Computed values

With r2SCAN, we obtain for the (100) surface plane of Ta3Nb2Ru in Imma, No. 74 a surface formation energy of 2.62 J/m². With r2SCAN, we obtain for the (101) surface plane of La2ZnO4 in P4_2/ncm, No. 138 a surface formation energy of 1.06 J/m². With r2SCAN, we obtain for the (110) surface of Sc2AgAl in P4/mmm a surface formation energy of 1.33 J/m². With r2SCAN, we obtain for the (20-1) surface of RhGaGe in P21/m (remark: perhaps lowered by a distortion) a surface formation energy of 0.91 J/m². With r2SCAN, we obtain for the (100) surface of La11Y12SbO24(O2)12 in Cm a surface formation energy of 0.96 J/m². Calculations on the (221) surface plane of Mn3Sn in Pm-3m, No. 221 with r2SCAN yield a surface formation energy of 1.25 J/m². Calculations on the (001) surface plane of Cu2CdSnTe3Se in Cm, No. 8 with r2SCAN+rVV10 yield a surface formation energy of 0.40 J/m². Calculations on the (10-14) surface of TlScTe2 in R-3m with r2SCAN yield a surface formation energy of 0.27 J/m².